Relaxed structures from a DFT study of CCHCC(O)CH2CH2CC adsorbed on Ir(100)

They can include metastable forms and reference structures, such as a clean host or a free molecule. Learned potentials proposed many of the starting structures, and made any amorphous part.

A slab (C8H5Ir80O), relaxed in rev-vdW-DF2 with the first 48 atoms held:
94
Lattice="10.9144 0 0 0 10.9144 0 0 0 25" pbc="T T F"
Ir 0 0 6
Ir 2.729 0 6
Ir 5.457 0 6
Ir 8.186 0 6
Ir 0 2.729 6
Ir 2.729 2.729 6
Ir 5.457 2.729 6
Ir 8.186 2.729 6
Ir 0 5.457 6
Ir 2.729 5.457 6
Ir 5.457 5.457 6
Ir 8.186 5.457 6
Ir 0 8.186 6
Ir 2.729 8.186 6
Ir 5.457 8.186 6
Ir 8.186 8.186 6
Ir 1.364 1.364 7.929
Ir 4.093 1.364 7.929
Ir 6.822 1.364 7.929
Ir 9.55 1.364 7.929
Ir 1.364 4.093 7.929
Ir 4.093 4.093 7.929
Ir 6.822 4.093 7.929
Ir 9.55 4.093 7.929
Ir 1.364 6.822 7.929
Ir 4.093 6.822 7.929
Ir 6.822 6.822 7.929
Ir 9.55 6.822 7.929
Ir 1.364 9.55 7.929
Ir 4.093 9.55 7.929
Ir 6.822 9.55 7.929
Ir 9.55 9.55 7.929
Ir 0 0 9.859
Ir 2.729 0 9.859
Ir 5.457 0 9.859
Ir 8.186 0 9.859
Ir 0 2.729 9.859
Ir 2.729 2.729 9.859
Ir 5.457 2.729 9.859
Ir 8.186 2.729 9.859
Ir 0 5.457 9.859
Ir 2.729 5.457 9.859
Ir 5.457 5.457 9.859
Ir 8.186 5.457 9.859
Ir 0 8.186 9.859
Ir 2.729 8.186 9.859
Ir 5.457 8.186 9.859
Ir 8.186 8.186 9.859
Ir 1.371 1.332 11.822
Ir 4.104 1.37 11.829
Ir 6.822 1.388 11.818
Ir 9.557 1.36 11.81
Ir 1.346 4.085 11.78
Ir 4.099 4.109 11.822
Ir 6.81 4.086 11.84
Ir 9.545 4.098 11.815
Ir 1.341 6.825 11.77
Ir 4.1 6.824 11.789
Ir 6.823 6.82 11.8
Ir 9.533 6.835 11.791
Ir 1.364 9.532 11.824
Ir 6.814 9.547 11.827
Ir 9.543 9.548 11.816
Ir 4.1 9.557 11.817
Ir 8.196 0.005 13.632
Ir 2.684 2.739 13.645
Ir 8.227 2.729 13.645
Ir 5.462 5.48 13.636
Ir 8.186 5.473 13.633
Ir 8.175 8.18 13.637
Ir 10.895 8.176 13.631
Ir 10.896 10.893 13.641
Ir 5.55 0.054 13.703
Ir 5.526 2.765 13.72
Ir 2.716 5.466 13.689
Ir 10.871 5.484 13.723
Ir 2.688 8.125 13.705
Ir 2.671 0.019 13.759
Ir 10.908 2.675 13.767
Ir 5.481 8.208 13.769
C 1.309 4.561 14.796
C 4.055 8.746 14.945
C 4.223 0.246 15.248
C 1.417 3.235 15.261
C 3.589 9.926 15.625
O 4.575 2.562 15.67
C 3.851 1.518 15.856
H 2.909 9.816 16.476
H 2.035 0.736 16.688
C 1.845 2.892 16.672
C 2.681 1.614 16.822
H 2.434 3.753 17.028
H 0.955 2.819 17.32
H 3.084 1.579 17.851

A slab (C8H5Ir80O), relaxed in rev-vdW-DF2 with the first 48 atoms held:
94
Lattice="10.9144 0 0 0 10.9144 0 0 0 25" pbc="T T F"
Ir 0 0 6
Ir 2.729 0 6
Ir 5.457 0 6
Ir 8.186 0 6
Ir 0 2.729 6
Ir 2.729 2.729 6
Ir 5.457 2.729 6
Ir 8.186 2.729 6
Ir 0 5.457 6
Ir 2.729 5.457 6
Ir 5.457 5.457 6
Ir 8.186 5.457 6
Ir 0 8.186 6
Ir 2.729 8.186 6
Ir 5.457 8.186 6
Ir 8.186 8.186 6
Ir 1.364 1.364 7.929
Ir 4.093 1.364 7.929
Ir 6.822 1.364 7.929
Ir 9.55 1.364 7.929
Ir 1.364 4.093 7.929
Ir 4.093 4.093 7.929
Ir 6.822 4.093 7.929
Ir 9.55 4.093 7.929
Ir 1.364 6.822 7.929
Ir 4.093 6.822 7.929
Ir 6.822 6.822 7.929
Ir 9.55 6.822 7.929
Ir 1.364 9.55 7.929
Ir 4.093 9.55 7.929
Ir 6.822 9.55 7.929
Ir 9.55 9.55 7.929
Ir 0 0 9.859
Ir 2.729 0 9.859
Ir 5.457 0 9.859
Ir 8.186 0 9.859
Ir 0 2.729 9.859
Ir 2.729 2.729 9.859
Ir 5.457 2.729 9.859
Ir 8.186 2.729 9.859
Ir 0 5.457 9.859
Ir 2.729 5.457 9.859
Ir 5.457 5.457 9.859
Ir 8.186 5.457 9.859
Ir 0 8.186 9.859
Ir 2.729 8.186 9.859
Ir 5.457 8.186 9.859
Ir 8.186 8.186 9.859
Ir 1.375 1.345 11.833
Ir 4.104 1.372 11.825
Ir 6.821 1.376 11.806
Ir 9.554 1.359 11.798
Ir 1.363 4.072 11.805
Ir 4.1 4.111 11.826
Ir 6.812 4.087 11.829
Ir 9.55 4.1 11.81
Ir 1.347 6.828 11.783
Ir 4.099 6.822 11.796
Ir 6.825 6.819 11.793
Ir 9.535 6.833 11.786
Ir 1.365 9.543 11.828
Ir 6.81 9.545 11.825
Ir 9.541 9.547 11.808
Ir 4.102 9.55 11.816
Ir 8.196 0 13.628
Ir 8.218 2.726 13.633
Ir 5.467 5.468 13.634
Ir 8.187 5.471 13.63
Ir 8.178 8.178 13.631
Ir 10.891 8.184 13.63
Ir 10.877 10.897 13.638
Ir 2.637 0.007 13.731
Ir 5.556 0.041 13.71
Ir 2.655 2.748 13.736
Ir 5.566 2.745 13.693
Ir 2.718 5.469 13.701
Ir 10.865 5.493 13.727
Ir 2.687 8.139 13.717
Ir 10.868 2.682 13.755
Ir 5.508 8.187 13.773
C 1.302 4.617 14.833
C 4.095 8.645 14.976
C 4.177 0.153 15.223
O 4.156 2.558 15.337
C 1.291 3.271 15.268
C 3.55 1.396 15.631
C 3.591 9.815 15.634
H 1.758 0.649 16.536
H 2.902 9.714 16.479
C 2.455 1.486 16.683
C 1.689 2.815 16.652
H 2.319 3.614 17.077
H 0.793 2.735 17.289
H 2.92 1.363 17.678

A slab (C8H5Ir80O), relaxed in rev-vdW-DF2 with the first 48 atoms held:
94
Lattice="10.9144 0 0 0 10.9144 0 0 0 25" pbc="T T F"
Ir 0 0 6
Ir 2.729 0 6
Ir 5.457 0 6
Ir 8.186 0 6
Ir 0 2.729 6
Ir 2.729 2.729 6
Ir 5.457 2.729 6
Ir 8.186 2.729 6
Ir 0 5.457 6
Ir 2.729 5.457 6
Ir 5.457 5.457 6
Ir 8.186 5.457 6
Ir 0 8.186 6
Ir 2.729 8.186 6
Ir 5.457 8.186 6
Ir 8.186 8.186 6
Ir 1.364 1.364 7.929
Ir 4.093 1.364 7.929
Ir 6.822 1.364 7.929
Ir 9.55 1.364 7.929
Ir 1.364 4.093 7.929
Ir 4.093 4.093 7.929
Ir 6.822 4.093 7.929
Ir 9.55 4.093 7.929
Ir 1.364 6.822 7.929
Ir 4.093 6.822 7.929
Ir 6.822 6.822 7.929
Ir 9.55 6.822 7.929
Ir 1.364 9.55 7.929
Ir 4.093 9.55 7.929
Ir 6.822 9.55 7.929
Ir 9.55 9.55 7.929
Ir 0 0 9.859
Ir 2.729 0 9.859
Ir 5.457 0 9.859
Ir 8.186 0 9.859
Ir 0 2.729 9.859
Ir 2.729 2.729 9.859
Ir 5.457 2.729 9.859
Ir 8.186 2.729 9.859
Ir 0 5.457 9.859
Ir 2.729 5.457 9.859
Ir 5.457 5.457 9.859
Ir 8.186 5.457 9.859
Ir 0 8.186 9.859
Ir 2.729 8.186 9.859
Ir 5.457 8.186 9.859
Ir 8.186 8.186 9.859
Ir 1.363 1.347 11.825
Ir 4.08 1.369 11.828
Ir 6.818 1.374 11.796
Ir 9.557 1.366 11.798
Ir 1.342 4.078 11.779
Ir 4.091 4.094 11.812
Ir 6.818 4.094 11.829
Ir 9.545 4.107 11.793
Ir 1.359 6.808 11.806
Ir 4.1 6.83 11.805
Ir 6.824 6.801 11.834
Ir 9.541 6.818 11.82
Ir 1.385 9.544 11.839
Ir 9.57 9.539 11.796
Ir 4.091 9.562 11.797
Ir 6.844 9.572 11.798
Ir 10.909 2.739 13.625
Ir 2.699 2.751 13.623
Ir 10.907 5.444 13.632
Ir 8.183 5.454 13.647
Ir 0.007 8.18 13.634
Ir 8.205 8.199 13.627
Ir 5.553 8.254 13.647
Ir 10.885 10.908 13.634
Ir 2.666 0.027 13.699
Ir 5.423 2.735 13.723
Ir 8.204 2.754 13.722
Ir 2.683 5.415 13.719
Ir 8.195 10.909 13.726
Ir 5.408 5.518 13.78
Ir 2.719 8.181 13.768
Ir 5.402 10.901 13.811
C 7.301 1.386 14.827
C 3.962 6.279 14.919
C 4.329 8.661 15.189
C 5.964 1.415 15.274
C 4.351 10.099 15.621
O 3.124 10.698 15.647
C 3.639 7.496 15.664
H 2.982 7.467 16.54
C 5.427 1.16 16.659
H 4.461 1.669 16.78
H 6.184 10.022 16.763
C 5.22 10.551 16.79
H 6.125 1.54 17.421
H 4.708 10.306 17.738

A slab (C8H5Ir80O), relaxed in rev-vdW-DF2 with the first 48 atoms held:
94
Lattice="10.9144 0 0 0 10.9144 0 0 0 25" pbc="T T F"
Ir 0 0 6
Ir 2.729 0 6
Ir 5.457 0 6
Ir 8.186 0 6
Ir 0 2.729 6
Ir 2.729 2.729 6
Ir 5.457 2.729 6
Ir 8.186 2.729 6
Ir 0 5.457 6
Ir 2.729 5.457 6
Ir 5.457 5.457 6
Ir 8.186 5.457 6
Ir 0 8.186 6
Ir 2.729 8.186 6
Ir 5.457 8.186 6
Ir 8.186 8.186 6
Ir 1.364 1.364 7.929
Ir 4.093 1.364 7.929
Ir 6.822 1.364 7.929
Ir 9.55 1.364 7.929
Ir 1.364 4.093 7.929
Ir 4.093 4.093 7.929
Ir 6.822 4.093 7.929
Ir 9.55 4.093 7.929
Ir 1.364 6.822 7.929
Ir 4.093 6.822 7.929
Ir 6.822 6.822 7.929
Ir 9.55 6.822 7.929
Ir 1.364 9.55 7.929
Ir 4.093 9.55 7.929
Ir 6.822 9.55 7.929
Ir 9.55 9.55 7.929
Ir 0 0 9.859
Ir 2.729 0 9.859
Ir 5.457 0 9.859
Ir 8.186 0 9.859
Ir 0 2.729 9.859
Ir 2.729 2.729 9.859
Ir 5.457 2.729 9.859
Ir 8.186 2.729 9.859
Ir 0 5.457 9.859
Ir 2.729 5.457 9.859
Ir 5.457 5.457 9.859
Ir 8.186 5.457 9.859
Ir 0 8.186 9.859
Ir 2.729 8.186 9.859
Ir 5.457 8.186 9.859
Ir 8.186 8.186 9.859
Ir 9.561 1.341 11.816
Ir 1.369 1.363 11.821
Ir 4.103 1.363 11.831
Ir 6.83 1.371 11.801
Ir 1.359 4.085 11.795
Ir 4.087 4.118 11.809
Ir 6.81 4.104 11.8
Ir 9.536 4.08 11.835
Ir 1.368 6.828 11.798
Ir 4.085 6.838 11.817
Ir 6.807 6.827 11.824
Ir 9.541 6.808 11.803
Ir 6.828 9.549 11.804
Ir 9.575 9.526 11.796
Ir 1.378 9.567 11.794
Ir 4.098 9.569 11.808
Ir 2.742 0.004 13.641
Ir 0.015 2.723 13.636
Ir 2.722 2.744 13.627
Ir 2.687 5.463 13.626
Ir 2.732 8.212 13.628
Ir 5.441 8.241 13.633
Ir 0.017 10.895 13.639
Ir 8.232 2.705 13.74
Ir 5.385 2.812 13.687
Ir 10.911 5.439 13.732
Ir 5.377 5.526 13.671
Ir 0.028 8.198 13.722
Ir 8.158 8.159 13.725
Ir 8.22 10.827 13.714
Ir 5.502 0.098 13.78
Ir 8.118 5.394 13.81
C 10.023 6.843 14.827
C 6.97 0.848 14.901
C 6.704 3.244 15.194
C 8.682 6.822 15.269
C 7.348 2.043 15.649
C 6.932 4.66 15.635
O 5.788 5.392 15.628
H 8.031 1.974 16.504
C 8.146 6.567 16.658
H 8.775 4.475 16.759
C 7.842 5.058 16.791
H 7.215 7.134 16.799
H 8.873 6.895 17.416
H 7.328 4.856 17.748

A slab (C8H5Ir80O), relaxed in rev-vdW-DF2 with the first 48 atoms held:
94
Lattice="10.9144 0 0 0 10.9144 0 0 0 25" pbc="T T F"
Ir 0 0 6
Ir 2.729 0 6
Ir 5.457 0 6
Ir 8.186 0 6
Ir 0 2.729 6
Ir 2.729 2.729 6
Ir 5.457 2.729 6
Ir 8.186 2.729 6
Ir 0 5.457 6
Ir 2.729 5.457 6
Ir 5.457 5.457 6
Ir 8.186 5.457 6
Ir 0 8.186 6
Ir 2.729 8.186 6
Ir 5.457 8.186 6
Ir 8.186 8.186 6
Ir 1.364 1.364 7.929
Ir 4.093 1.364 7.929
Ir 6.822 1.364 7.929
Ir 9.55 1.364 7.929
Ir 1.364 4.093 7.929
Ir 4.093 4.093 7.929
Ir 6.822 4.093 7.929
Ir 9.55 4.093 7.929
Ir 1.364 6.822 7.929
Ir 4.093 6.822 7.929
Ir 6.822 6.822 7.929
Ir 9.55 6.822 7.929
Ir 1.364 9.55 7.929
Ir 4.093 9.55 7.929
Ir 6.822 9.55 7.929
Ir 9.55 9.55 7.929
Ir 0 0 9.859
Ir 2.729 0 9.859
Ir 5.457 0 9.859
Ir 8.186 0 9.859
Ir 0 2.729 9.859
Ir 2.729 2.729 9.859
Ir 5.457 2.729 9.859
Ir 8.186 2.729 9.859
Ir 0 5.457 9.859
Ir 2.729 5.457 9.859
Ir 5.457 5.457 9.859
Ir 8.186 5.457 9.859
Ir 0 8.186 9.859
Ir 2.729 8.186 9.859
Ir 5.457 8.186 9.859
Ir 8.186 8.186 9.859
Ir 4.105 1.334 11.823
Ir 1.37 1.358 11.806
Ir 6.828 1.378 11.808
Ir 9.552 1.395 11.819
Ir 1.369 4.108 11.81
Ir 4.095 4.074 11.793
Ir 6.829 4.105 11.828
Ir 9.554 4.11 11.828
Ir 1.353 6.832 11.8
Ir 4.073 6.807 11.784
Ir 6.816 6.822 11.799
Ir 9.544 6.836 11.813
Ir 1.351 9.543 11.817
Ir 4.082 9.522 11.805
Ir 6.82 9.557 11.795
Ir 9.539 9.552 11.833
Ir 0.004 0.012 13.631
Ir 0.05 2.738 13.632
Ir 0.003 5.482 13.635
Ir 8.19 5.511 13.639
Ir 2.714 8.168 13.635
Ir 10.9 8.185 13.642
Ir 2.712 10.889 13.629
Ir 8.251 0.091 13.697
Ir 2.725 2.683 13.704
Ir 8.256 2.801 13.682
Ir 5.443 5.441 13.723
Ir 2.722 5.452 13.726
Ir 5.426 8.11 13.709
Ir 5.405 10.879 13.737
Ir 5.514 2.67 13.781
Ir 8.143 8.283 13.78
C 4.089 4.465 14.837
C 6.68 9.04 14.898
C 6.908 0.529 15.19
C 4.045 3.112 15.245
C 6.65 1.94 15.648
O 7.776 2.693 15.634
C 6.285 10.229 15.646
H 3.827 1.36 16.408
C 4.254 2.367 16.536
H 5.602 10.145 16.5
C 5.757 2.28 16.853
H 6.117 3.26 17.203
H 3.712 2.857 17.363
H 5.934 1.556 17.666
